First-principles data

Q: What does DFT-LDA give for cubic lead telluride(110) surface (Fm-3m, #225) (9.0 Å thick)?
A: The theoretical band gap Eg is 0.7 eV.
Experimentally, bulk PbTe (rock salt, Fm-3m) has a band gap of 0.31 eV (300 K).